{"formula": "clean TiN(100)", "case": "reaction [C5H7O2]* + Mo(C6H6)2 → [C5H7O2]Mo(C6H6)* + C6H6 at a full inhibitor layer of acetylacetone (enol) (bound by Hacac → C5H7O2* + ½ H2; 3.4 per nm²), less one molecule per cell,, supercell area of 1.78 nm²", "xc": "r2SCAN+rVV10", "remark": "not checked against measurements; its electronic state is in doubt; the top may be a constrained point on the way into the layer", "Ea from the adsorbed state [eV]": 1.36}
{"formula": "amorphous Al2O3 with 7.2 OH/nm²", "case": "reaction butanal → butanal* (bound by its C and its O, with one of the surface's OH pulled off it and onto the C in the product's settled form), supercell area of 1.11 nm²", "xc": "ωB97M-V//r2SCAN+rVV10", "remark": "r2SCAN+rVV10 missed its lab check on barriers; includes a surface proton's move; one patch of a glass that a learned potential made; the slab has a lower form", "Ea from the adsorbed state [eV]": 1.60}
{"formula": "hydroxylated monoclinic HfO2(-111), with 2.3 terminal OH and 2.3 bridging OH per nm²", "case": "reaction Hf(NEtMe)4 → Hf(NEtMe)3* + NEtMe* (with further changes of bonds; Hf(NEtMe)4 = tetrakis(ethylmethylamido)hafnium), 1.31 nm² cell", "xc": "HSE06-D3(BJ)//r2SCAN+rVV10", "remark": "r2SCAN+rVV10 missed its lab check on barriers; crowded by its periodic images", "Ea from the adsorbed state [eV]": 0.73, "energy of the transition state with respect to the separated reactants [eV]": -1.89}
{"formula": "clean (0001) surface of ruthenium", "case": "reaction RuO4 → RuO4* (between the inhibitors) at a full inhibitor layer of 1-octanethiol (bound by OctSH → C8H17S* + ½ H2; 5.7 per nm²), supercell area of 1.57 nm²", "xc": "rev-vdW-DF2//r2SCAN+rVV10", "remark": "not checked against measurements; the adsorbed precursor is ionized, so this holds only at about one per cell; the inhibitors move aside, over an unknown barrier; the top may be a constrained point on the way into the layer", "Ea from the adsorbed state [eV]": 0.96}
{"formula": "clean (110) surface of tungsten", "case": "reaction SiMe2(tBu)(NMe2) → C8H20NSi* + H* (by C-H scission; SiMe2(tBu)(NMe2) = (tert-butyl)(dimethylamino)dimethylsilane), supercell area of 1.13 nm²", "xc": "optB88-vdW//r2SCAN+rVV10", "remark": "r2SCAN+rVV10 missed its lab check on barriers", "Ea from the adsorbed state [eV]": 0.44, "energy of the transition state with respect to the separated reactants [eV]": -0.55}
{"formula": "clean (111) surface of copper", "case": "reaction Hf(MeCp)2Me2 → Hf(MeCp)Me2* + MeCp* (Hf(MeCp)2Me2 = dimethylbis(methylcyclopentadienyl)hafnium), supercell area of 1.48 nm²", "xc": "rev-vdW-DF2//r2SCAN+rVV10", "remark": "r2SCAN+rVV10 missed its lab check on barriers; the saddle may be that of another motion", "Ea from the adsorbed state [eV]": 1.42, "energy of the transition state with respect to the separated reactants [eV]": 0.59}
{"formula": "methylated a-SiO2 (SiOCH model) with 2.8 Si-CH3 and 1.4 OH per nm²", "case": "reaction OH* + PhPO3H2 → C6H6O3P* + H2O (PhPO3H2 = phenylphosphonic acid), supercell area of 1.45 nm²", "xc": "ωB97M-V//r2SCAN+rVV10", "remark": "r2SCAN+rVV10 missed its lab check on barriers; a higher saddle may lie on the way; one patch of a glass that a learned potential made; the slab may have a lower form", "Ea from the adsorbed state [eV]": 0.98, "energy of the transition state with respect to the separated reactants [eV]": -0.48}
{"formula": "clean (111) surface of platinum", "case": "reaction Ru(EtCp)(NC4H4) → C11H12NRu* + H* (by C-H scission; Ru(EtCp)(NC4H4) = (ethylcyclopentadienyl)(pyrrolyl)ruthenium), supercell area of 1.07 nm²", "xc": "rev-vdW-DF2//r2SCAN+rVV10", "remark": "r2SCAN+rVV10 missed its lab check on barriers; a lower, reacted state exists; its electronic state is in doubt", "Ea from the adsorbed state [eV]": 0.22}
{"formula": "clean CoSi2(111) whose top three atomic planes are Si, Co and Si, in that order", "case": "reaction C4H9S* → C4H8 + SH* at a full inhibitor layer of butanethiol (bound by BuSH → C4H9S* + H*; 3.6 per nm²), supercell area of 1.10 nm²", "xc": "rev-vdW-DF2//r2SCAN+rVV10", "remark": "r2SCAN+rVV10 missed its lab check on layers' densities and losses; a higher saddle may lie on the way; a structure isn't fully relaxed", "activation energy (E_act) [eV]": 1.39}
{"formula": "β-Si3N4(0001) with 6.0 OH and 6.0 NH per nm², carrying the product of Mo(cht)(CO)3 → Mo(cht)(CO)2* + CO", "case": "reaction Mo(cht)(CO)2* + H2 → Mo(cht)(CO)2(H2) (which leaves the surface), supercell area of 1.50 nm²", "xc": "optB88-vdW//r2SCAN+rVV10", "remark": "not checked against measurements; the precursor's own reaction is doubtful; the slab has a lower form", "Ea from the adsorbed state [eV]": 0.67, "energy of the transition state with respect to the separated reactants [eV]": 0.57, "ΔE_rxn (separated reactants → adsorbed products) [eV]": 0.14, "reaction energy including product desorption, relative to the separated reactants [eV]": 0.91, "gaseous product desorption energy [eV]": 0.77}
{"formula": "bare cubic-phase TaN(100) with a distortion", "case": "reaction HfCp2Cl2 → Hf(C5H5)2Cl* + Cl* (HfCp2Cl2 = dichlorobis(cyclopentadienyl)hafnium), supercell area of 1.54 nm²", "xc": "rev-vdW-DF2//r2SCAN+rVV10", "remark": "r2SCAN+rVV10 missed its lab check on barriers; a structure isn't fully relaxed; its electronic state is in doubt; the ideal slab's distortion is peculiar to this cell", "Ea from the adsorbed state [eV]": 0.33, "energy of the transition state with respect to the separated reactants [eV]": -1.88}
{"formula": "bare tetragonal W2N(001), of the β-Mo2N type", "case": "reaction Hf(NMe2)4 → C8H23HfN4* + H* (by C-H scission, on the surface's metal atoms; Hf(NMe2)4 = tetrakis(dimethylamido)hafnium), 1.46 nm² cell", "xc": "RPBE//r2SCAN+rVV10", "remark": "r2SCAN+rVV10 missed its lab check on barriers; its electronic state is in doubt; the slab has a lower form", "Ea from the adsorbed state [eV]": 0.55, "energy of the transition state with respect to the separated reactants [eV]": -0.03}